Calculated properties

Calculations on SmZrF7 in P21/c with r²SCAN yield a square root of the per-axis mean-square displacement (MSD) of Sm at 0 K of 0.032 Å, a square root of the per-axis mean-square displacement (MSD) of Zr at 0 K of 0.035 Å and a square root of the per-axis mean-square displacement (MSD) of F at 0 K of 0.069 Å.
Calculations on Zn3P2S8 in P-4n2 with r²SCAN yield a square root of the per-axis mean-square displacement (MSD) of Zn at 0 K of 0.049 Å, a square root of the per-axis mean-square displacement (MSD) of P at 0 K of 0.047 Å and a square root of the per-axis mean-square displacement (MSD) of S at 0 K of 0.055 Å.
Calculations on HgAl2Te4 in I-4 with r2SCAN+rVV10 yield a square root of the per-axis mean-square displacement (MSD) of Hg at 0 K of 0.044 Å, a square root of the per-axis mean-square displacement (MSD) of Al at 0 K of 0.055 Å and a square root of the per-axis mean-square displacement (MSD) of Te at 0 K of 0.042 Å.
Calculations on FeB2O4 in P-1 with r2SCAN+U yield a square root of the per-axis mean-square displacement (MSD) of Fe at 0 K of 0.042 Å, a square root of the per-axis mean-square displacement (MSD) of B at 0 K of 0.049 Å and a square root of the per-axis mean-square displacement (MSD) of O at 0 K of 0.049 Å.
Calculations on rhombohedral bismuth(III) iodide with r2SCAN+rVV10 yield a square root of the per-axis mean-square displacement (MSD) of Bi at 0 K of 0.041 Å and a square root of the per-axis mean-square displacement (MSD) of I at 0 K of 0.050 Å.
With r2SCAN+rVV10, we obtain for MgHgZn2Se4 in I-42m a square root of the per-axis mean-square displacement (MSD) of Mg at 0 K of 0.060 Å, a square root of the per-axis mean-square displacement (MSD) of Hg at 0 K of 0.045 Å, a square root of the per-axis mean-square displacement (MSD) of Zn at 0 K of 0.050 Å and a square root of the per-axis mean-square displacement (MSD) of Se at 0 K of 0.044 Å.
Calculations on InAl3Sb4 in P-43m with r2SCAN+rVV10 yield a square root of the per-axis mean-square displacement (MSD) of In at 0 K of 0.042 Å, a square root of the per-axis mean-square displacement (MSD) of Al at 0 K of 0.055 Å and a square root of the per-axis mean-square displacement (MSD) of Sb at 0 K of 0.040 Å.
With r²SCAN, we obtain for Ruddlesden–Popper antiperovskite Li7O2Br3 a square root of the per-axis mean-square displacement (MSD) of Li at 0 K of 0.095 Å, a square root of the per-axis mean-square displacement (MSD) of O at 0 K of 0.059 Å and a square root of the per-axis mean-square displacement (MSD) of Br at 0 K of 0.049 Å.
Calculations on CuAu-ordered InGaP2 with r²SCAN yield a square root of the per-axis mean-square displacement (MSD) of In at 0 K of 0.039 Å, a square root of the per-axis mean-square displacement (MSD) of Ga at 0 K of 0.043 Å and a square root of the per-axis mean-square displacement (MSD) of P at 0 K of 0.048 Å.
With r²SCAN, we obtain for Cu7Ag in P4/mmm a square root of the per-axis mean-square displacement (MSD) of Cu at 0 K of 0.043 Å and a square root of the per-axis mean-square displacement (MSD) of Ag at 0 K of 0.038 Å.
Calculations on α-bismuth sesquioxide with r²SCAN yield a square root of the per-axis mean-square displacement (MSD) of Bi at 0 K of 0.033 Å and a square root of the per-axis mean-square displacement (MSD) of O at 0 K of 0.063 Å.
Calculations on Ba2RuO2Se2 in C2/m with r²SCAN yield a square root of the per-axis mean-square displacement (MSD) of Ba at 0 K of 0.038 Å, a square root of the per-axis mean-square displacement (MSD) of Ru at 0 K of 0.035 Å, a square root of the per-axis mean-square displacement (MSD) of O at 0 K of 0.059 Å and a square root of the per-axis mean-square displacement (MSD) of Se at 0 K of 0.042 Å.
Calculations on Li6Sr3Nb2O11 in Pmma with r²SCAN yield a square root of the per-axis mean-square displacement (MSD) of Li at 0 K of 0.084 Å, a square root of the per-axis mean-square displacement (MSD) of Sr at 0 K of 0.039 Å, a square root of the per-axis mean-square displacement (MSD) of Nb at 0 K of 0.033 Å and a square root of the per-axis mean-square displacement (MSD) of O at 0 K of 0.058 Å.
With r2SCAN+rVV10, we obtain for alpha-beryllium diiodide in Ibam a square root of the per-axis mean-square displacement (MSD) of Be at 0 K of 0.077 Å and a square root of the per-axis mean-square displacement (MSD) of I at 0 K of 0.049 Å.
With r2SCAN+U, we obtain for orthorhombic dysprosium manganite a square root of the per-axis mean-square displacement (MSD) of Dy at 0 K of 0.031 Å, a square root of the per-axis mean-square displacement (MSD) of Mn at 0 K of 0.037 Å and a square root of the per-axis mean-square displacement (MSD) of O at 0 K of 0.054 Å.
Calculations on 2H-silver indium oxide with r²SCAN yield a square root of the per-axis mean-square displacement (MSD) of Ag at 0 K of 0.046 Å, a square root of the per-axis mean-square displacement (MSD) of In at 0 K of 0.034 Å and a square root of the per-axis mean-square displacement (MSD) of O at 0 K of 0.053 Å.
With r²SCAN, we obtain for EuDy2S4 in Pnma a square root of the per-axis mean-square displacement (MSD) of Eu at 0 K of 0.039 Å, a square root of the per-axis mean-square displacement (MSD) of Dy at 0 K of 0.035 Å and a square root of the per-axis mean-square displacement (MSD) of S at 0 K of 0.052 Å.
Calculations on luberoite (Pt5Se4) with r²SCAN yield a square root of the per-axis mean-square displacement (MSD) of Pt at 0 K of 0.029 Å and a square root of the per-axis mean-square displacement (MSD) of Se at 0 K of 0.036 Å.
With r²SCAN, we obtain for Ti5Ga3 in P63/mcm a square root of the per-axis mean-square displacement (MSD) of Ti at 0 K of 0.044 Å and a square root of the per-axis mean-square displacement (MSD) of Ga at 0 K of 0.040 Å.
Calculations on Ba2AlNbO6 (barium aluminum niobate) in Fm-3m with r²SCAN yield a square root of the per-axis mean-square displacement (MSD) of Ba at 0 K of 0.032 Å, a square root of the per-axis mean-square displacement (MSD) of Al at 0 K of 0.046 Å, a square root of the per-axis mean-square displacement (MSD) of Nb at 0 K of 0.030 Å and a square root of the per-axis mean-square displacement (MSD) of O at 0 K of 0.054 Å.
With r²SCAN, we obtain for TlEuMo2O8 in P4/nnc a square root of the per-axis mean-square displacement (MSD) of Tl at 0 K of 0.049 Å, a square root of the per-axis mean-square displacement (MSD) of Eu at 0 K of 0.033 Å, a square root of the per-axis mean-square displacement (MSD) of Mo at 0 K of 0.036 Å and a square root of the per-axis mean-square displacement (MSD) of O at 0 K of 0.064 Å.
With r2SCAN+U, we obtain for BiCoIrO6 in P42nm a square root of the per-axis mean-square displacement (MSD) of Bi at 0 K of 0.027 Å, a square root of the per-axis mean-square displacement (MSD) of Co at 0 K of 0.039 Å, a square root of the per-axis mean-square displacement (MSD) of Ir at 0 K of 0.025 Å and a square root of the per-axis mean-square displacement (MSD) of O at 0 K of 0.056 Å.
Calculations on Cs2MnF6 (caesium hexafluoromanganate(IV)) in Fm-3m with r2SCAN+U yield a square root of the per-axis mean-square displacement (MSD) of Cs at 0 K of 0.049 Å, a square root of the per-axis mean-square displacement (MSD) of Mn at 0 K of 0.047 Å and a square root of the per-axis mean-square displacement (MSD) of F at 0 K of 0.073 Å.
With r²SCAN, we obtain for RhO(OH) (rhodium(III) oxide hydroxide) in Pmn21 a square root of the per-axis mean-square displacement (MSD) of Rh at 0 K of 0.028 Å, a square root of the per-axis mean-square displacement (MSD) of O at 0 K of 0.048 Å and a square root of the per-axis mean-square displacement (MSD) of H at 0 K of 0.112 Å.